{"compound": "TaVFe4", "space_group": "#216", "system": "neutral antisite Ta on the vanadium sublattice, 24-atom cell", "method": "HISS", "density of electronic states g(E) within roughly 0.4 eV on either side of the Fermi level [states/eV per atom]": 0.316, "spin polarisation near the Fermi level [%]": 56.99, "net spin magnetic moment per cell [μB]": 40.3, "largest single-site spin moment (m_max) [μB]": 2.876}
{"compound": "La4Ni3O8", "space_group": "Fmmm", "system": "P substituting for O (site 1 of 3), 1 in 16", "method": "PBEsol", "remark": "doubtful: the cells may be in different spin or electronic states, so their differences needn't come from the stated change", "net spin magnetic moment per cell [μB]": 1.607}
{"compound": "Mn2AlSi", "system": "(100) thin film, about 8 Å thick (on the ordered crystal's own axes)", "method": "PBEsol", "density of electronic states g(E) within roughly 0.2 eV on either side of the Fermi level [states/eV per atom]": 0.742, "spin polarisation near the Fermi level [%]": -10.94, "largest single-site spin moment (m_max) [μB]": 2.692}
{"compound": "NbRh3", "space_group": "Pm-3m", "method": "LDA", "density of electronic states g(E) within roughly 0.4 eV on either side of the Fermi level [states/eV per atom]": 0.645}
{"compound": "Sc3Pt2Ga3", "system": "(10-10) thin film, about 12 Å thick (on the ordered crystal's own axes), with Pd for the outermost Pt", "method": "HSE06", "work function Φ [eV]": 3.44}
{"compound": "Cs3KRb2S6", "space_group": "#44", "method": "optB88-vdW", "remark": "doubtful: it includes the strain energy of another functional's geometry", "formation energy per atom [eV/atom]": -1.13}
{"compound": "(100) MgRh2Ni surface", "space_group": "#119", "system": "3.7 Å film", "method": "r2SCAN", "avg. NN distance rNN [Å]": 2.499, "slab thickness d between the centres of the outermost atoms [Å]": 2.860, "min. internuclear distance [Å]": 2.444}
{"compound": "SrO", "system": "(10-11) thin film, about 15 Å thick", "method": "HSE12", "calculated direct band gap [eV]": 3.553}
{"compound": "Au2Cu", "space_group": "#189", "method": "r²SCAN+SOC", "density of electronic states g(E) within roughly 0.4 eV on either side of the Fermi level [states/eV per atom]": 0.306}
{"compound": "(100) La3FeC3 surface", "space_group": "#63", "system": "8.6 Å film", "method": "r2SCAN", "calculated band-gap energy [eV]": 0.00}
{"compound": "TiMoSe4", "space_group": "C2/m", "system": "sheet, 1 layer", "method": "rVV10", "formation energy per atom [eV/atom]": -0.62}
{"compound": "Rb3Li3Zn2CdS6", "space_group": "#22", "method": "PBEsol", "cell volume per atom [Å³ per atom]": 21.7}
{"compound": "Rb4Hg2O", "space_group": "#12", "method": "r²SCAN+D3(BJ)-ATM", "formation energy per atom [eV/atom]": -0.58}
{"compound": "HgTlCl", "system": "(100) thin film, about 9 Å thick (on the ordered crystal's own axes), with I for the outermost Cl", "method": "HSE06", "electron affinity (EA) [eV]": 3.90}
{"compound": "GaAl3P2Sb2", "space_group": "#8", "system": "Sn incorporated on the Sb sublattice (site 2 of 2), 1 in 12", "method": "HSE06", "calculated electronic gap between occupied and empty levels [eV]": 0.000}
{"compound": "(100) NbMoN surface", "space_group": "#129", "system": "9.2 Å film", "method": "HSE06", "density of electronic states g(E) within roughly 0.2 eV on either side of the Fermi level [states/eV per atom]": 0.394}
{"compound": "CaZrV2O8", "space_group": "I-4m2", "system": "(100) surface, 3.5 Å film", "method": "HSE06", "electron affinity (EA) [eV]": 3.73}
{"compound": "Sc2InAlN4", "space_group": "#160", "system": "O incorporated on the N sublattice (next to 3 Al and 3 In), 1 in 16", "method": "HSE06", "calculated widest band gap in the vicinity of the Fermi level [eV]": 1.873, "calculated electronic gap between occupied and empty levels [eV]": 0.000}
{"compound": "IrPtSi", "space_group": "#216", "method": "OFR2", "density of electronic states g(E) within roughly 0.2 eV on either side of the Fermi level [states/eV per atom]": 0.300, "⟨vF⟩ [10⁵ m/s]": 10.38}
{"compound": "V5Ru6Si", "space_group": "#65", "system": "neutral vanadium vacancy (next to 8 Ru and 6 V), 36-atom cell, from the pure elements", "method": "LDA", "remark": "doubtful: it includes the strain energy of another functional's geometry", "ΔEf [eV]": 1.91}
{"compound": "(110) AgAuPdSn surface", "space_group": "#216", "system": "13.8 Å film", "method": "PET-OMat-S (machine-learned potential)", "remark": "doubtful: the cells may differ in a second way, such as a distortion that only some of them made, so their differences needn't come from the stated change", "γ_surf [J/m2]": 0.64}
{"compound": "Heusler LiNi2Ge", "space_group": "#225", "system": "Cu incorporated on the Ni sublattice, 1 in 16", "method": "r²SCAN+rVV10", "density of electronic states g(E) within roughly 0.4 eV on either side of the Fermi level [states/eV per atom]": 0.551}
{"compound": "In2Ga3As3Sb2", "space_group": "#119", "system": "neutral antisite Ga on the In sublattice, 30-atom cell, from the pure elements", "method": "WC", "remark": "doubtful: it includes the strain energy of another functional's geometry", "ΔEf [eV]": -0.20}
{"compound": "BaCuBiTe3", "space_group": "P21/m", "system": "(010) surface, 8.8 Å film", "method": "WC", "remark": "doubtful: it includes the strain energy of another functional's geometry", "γ_surf [J/m2]": 0.42}